DFT results

| formula | system | theory | remark | result |
|---|---|---|---|---|
| reactant complex of the gas-phase abstraction Pt(CH3)2(cod) + H → Pt(CH2)(CH3)(cod) + H2 | doublet; cod: 1,5-cyclooctadiene | ωB97X-D3(BJ) | - | entropy at 298 K and 1 bar relative to the separated reactants -99.6 J/(mol K); Pt-H distance (additional bond between the two reactants) 1.63 Å; Pt-H Mayer bond order (additional bond between the two reactants) 0.80; total Hirshfeld charge on the first reactant's atoms 0.07 e; net spin population on the first reactant's atoms 0.80 |
| association complex formed by PtF6 and AlCl3 in the gas phase before they exchange ligands to yield PtClF5 and AlCl2F | 2S+1 = 3 | ωB97X-D3(BJ) | - | entropy at 298 K and 1 bar relative to the separated reactants -150.5 J/(mol K); F-Al distance (additional bond between the two reactants) 1.80 Å; total Hirshfeld charge on the first reactant's atoms -0.57 e; net spin population on the first reactant's atoms 0.00 |
| product complex of the gas-phase ligand exchange Cu(hfac)(vtms) + AlH3 → CuH(vtms) + AlH2(hfac) | singlet; hfac: hexafluoroacetylacetonate, vtms: vinyltrimethylsilane, SiC5H12 | ωB97X-D3(BJ) | - | entropy at 298 K and 1 bar relative to the separated reactants -166.9 J/(mol K); Cu-Al distance (additional bond between the two reactants) 2.38 Å; Cu-Al Mayer bond order (additional bond between the two reactants) 0.49; Cu-H distance (additional bond between the two reactants) 1.63 Å; Cu-H Mayer bond order (additional bond between the two reactants) 0.44; total Hirshfeld charge on the first reactant's atoms 0.19 e |
| the product complex of the gas-phase ligand exchange MoO2Br2 + Zn(C2H5)2 → MoO2(C2H5)Br + Zn(C2H5)Br | singlet | ωB97X-D3(BJ) | - | entropy at 298 K and 1 bar relative to the separated reactants -173.9 J/(mol K); O-Zn distance (additional bond between the two reactants) 2.10 Å; O-Zn Mayer bond order (additional bond between the two reactants) 0.29; total Hirshfeld charge on the first reactant's atoms -0.23 e |
| intermediate of the gas-phase ligand exchange MoO2Br2 + Al(N(CH3)2)3 → MoO2(N(CH3)2)Br + Al(N(CH3)2)2Br | singlet, both breaking and forming bonds present | ωB97X-D3(BJ) | - | entropy at 298 K and 1 bar relative to the separated reactants -190.6 J/(mol K); total Hirshfeld charge on the first reactant's atoms -0.06 e |
| reactant complex of the gas-phase oxidative addition Ru(PhEt) + NH3 → RuH(PhEt)(NH2) | triplet; PhEt: ethylbenzene | ωB97X-D3(BJ) (ωB97X-V for some structures) | - | entropy at 298 K and 1 bar relative to the separated reactants -131.8 J/(mol K) |
| the reactant complex of the gas-phase abstraction Si(CH3)3(N(CH3)2) + OH → Si(CH3)3(N(CH2)(CH3)) + H2O | doublet | ωB97X-D3(BJ) | - | entropy at 298 K and 1 bar relative to the separated reactants -127.9 J/(mol K); N-O distance (additional bond between the two reactants) 2.21 Å; N-O Mayer bond order (additional bond between the two reactants) 0.33; total Hirshfeld charge on the first reactant's atoms 0.16 e; net spin population on the first reactant's atoms 0.31 |
| the reactant complex of the gas-phase ligand exchange ScBr3 + Al(CH3)3 → Sc(CH3)Br2 + Al(CH3)2Br | singlet | ωB97X-D3(BJ) | - | entropy at 298 K and 1 bar relative to the separated reactants -149.9 J/(mol K); total Hirshfeld charge on the first reactant's atoms -0.30 e |
| intermediate of the gas-phase oxidative addition Mo(CH2CHCH2)Cp(CO) + H2 → MoH2(CH2CHCH2)Cp(CO) | singlet, both breaking and forming bonds present | ωB97X-D3(BJ) | - | entropy at 298 K and 1 bar relative to the separated reactants -121.8 J/(mol K); total Hirshfeld charge on the first reactant's atoms -0.01 e |
| reactant-complex minimum on the gas-phase potential energy surface for MoCl5 + SiH3NHSiH3 → Mo(N(SiH3)2)Cl4 + HCl | doublet; second reactant: a molecular model of an imide bridge; surface modeled: silicon nitride | ωB97X-D3(BJ) | - | entropy at 298 K and 1 bar relative to the separated reactants -204.5 J/(mol K); total Hirshfeld charge on the first reactant's atoms -0.07 e; net spin population on the first reactant's atoms 0.98 |
| the reactant complex of the gas-phase abstraction Al(CH3)2Cl + Cl → Al(CH2)(CH3)Cl + HCl | doublet | ωB97X-D3(BJ) | - | entropy at 298 K and 1 bar relative to the separated reactants -109.5 J/(mol K); Al-Cl distance (additional bond between the two reactants) 2.11 Å; Al-Cl Mayer bond order (additional bond between the two reactants) 1.15; total Hirshfeld charge on the first reactant's atoms 0.24 e; net spin population on the first reactant's atoms 0.97 |
| reactant complex of the gas-phase insertion TiCpCl3 + SiH2 → Ti(SiH2Cl)CpCl2 | multiplicity = 1 | ωB97X-D3(BJ) | - | entropy at 298 K and 1 bar relative to the separated reactants -180.0 J/(mol K); Ti-H distance (additional bond between the two reactants) 1.88 Å; Ti-H Mayer bond order (additional bond between the two reactants) 0.38; total Hirshfeld charge on the first reactant's atoms 0.09 e |
| intermediate (INT) between the reactants MoO2Cl2 + NH3 and the addition product Mo(NH2O)(OH)Cl2 in the gas phase | singlet, whose only reacting bonds are the old H-N and the new N-O | ωB97X-D3(BJ) | - | entropy at 298 K and 1 bar relative to the separated reactants -132.2 J/(mol K); Cl-H distance (additional bond between the two reactants) 2.01 Å; Cl-H Mayer bond order (additional bond between the two reactants) 0.20; total Hirshfeld charge on the first reactant's atoms -0.55 e |
| the reactant complex of the gas-phase oxidative addition Ir(acac) + HCl → IrH(acac)Cl | singlet; acac: acetylacetonate | ωB97X-D3(BJ) | - | entropy at 298 K and 1 bar relative to the separated reactants -132.6 J/(mol K); total Hirshfeld charge on the first reactant's atoms -0.20 e |
| complex between the products WOClF3 and HF of the gas-phase WOF4 + HCl protolysis | multiplicity = 1 | ωB97X-D3(BJ) | - | entropy at 298 K and 1 bar relative to the separated reactants -116.8 J/(mol K); total Hirshfeld charge on the first reactant's atoms -0.08 e |
| reactant complex of the gas-phase reaction Si(CH3)2(N(CH3)2)2 + cyclo[NHSiH2NHSiH2] → Si(CH3)2(N(CH3)2)(cyclo[NSiH2NHSiH2]) + HN(CH3)2 | singlet; second reactant: a molecular model of a silazane ring of two Si; surface modeled: silicon nitride | ωB97X-D3(BJ) | a structure keeps a stray imaginary mode | entropy at 298 K and 1 bar relative to the separated reactants -185.1 J/(mol K) |